## tetragonal MgCdHfO4 in P4122
r2SCAN+rVV10 results
cell volume per atom: 12.7 Å³/atom

## Cu3Nb4O11 in R-3c
r²SCAN results
remark: the magnetic order is undecided
magnetic moment per atom: 0.05 μ_B/atom

## orthorhombic Cs2SiP2 in Ibam
r2SCAN+rVV10 results
magnetic moment per atom: 0.00 μ_B/atom

## hexagonal Hf5Sn2B8 in P-6m2
r²SCAN results
bulk modulus: 182 GPa

## CaMgAl2Si2N6 in Pc
TASK results
computed TASK lowest direct band gap minus fundamental band gap: 0.14 eV

## monoclinic LiGdHg7Cd7Te8Se8 in Pm
HSE06 results
computed band gap Eg: 0.94 eV

## cubic K3LuF6 in Ia-3
HSE06 results
computed min. direct gap: 7.96 eV

## tetragonal Cr3Ir2Au2(001) surface in P4/mmm
r²SCAN results
surface energy σ: 0.89 J/m^2

## monoclinic Li15MnO7N in Pm
PBE0 results
magnetic moment per atom: 0.00 μ_B/atom

## monoclinic Cu2ZnGeO4 in P2/c
HSE06 results
computed band gap Eg: 2.15 eV

## monoclinic LiHf4Ta14Re16Bi4 in Cm
r²SCAN results
cell volume per atom: 18.4 Å³/atom

## YSb3Si4As16Te12 in P1, (001) surface
r²SCAN results
surface energy σ: 0.03 J/m^2

## orthorhombic SrTe2O7 in Imma
r²SCAN results
bulk modulus: 107 GPa

## bixbyite-type Zr2ON2 in Ibca
HSE06 results
computed band gap Eg: 2.75 eV

## orthorhombic LiHgVO4 in Imma
r2SCAN+U results
computed min. direct gap: 2.32 eV

## cubic Sc12Co6Sn in Im-3
r²SCAN results
cell volume per atom: 19.1 Å³/atom